(101) Pb4SiGe surface in P4/mmm, 4.1-Å-thick slab
functional: PW91
remark: doubtful
electronic DOS in a window of about ±0.2 eV centered on the Fermi energy: 0.411 states/eV per atom

(110) BiIn surface in F-43m, 7.1-Å-thick slab
functional: DFT (LDA)
remark: doubtful
electronic DOS in a window of about ±0.2 eV centered on the Fermi energy: 0.110 states/eV per atom